1. threefold-coordinated Si atom bonded to two O and one Si near the interface of SiO2 on Si0.75Ge0.25(110) strained to the in-plane lattice constant of Si, 1.4 Å into the amorphous SiO2 from interface 1, total charge +1, reaction: Si-H + H on an anion → bare Si + H2: DFT-r2SCAN (remark: one path at one site in one model; the same calculation in HSE06 missed its lab check) energy of the initial structure minus the summed energies of a lone neutral dangling bond, a gas-phase H2 molecule and a hole at the Si0.75Ge0.25 VB maximum -0.14 eV, energy of the transition state measured from the separated neutral dangling bond, H2 gas molecule and hole at the top of the Si0.75Ge0.25 valence band 0.19 eV, E_final − [E(isolated DB⁰) + E(H2, gas) + E(h⁺ at Si0.75Ge0.25 VBM)] -0.12 eV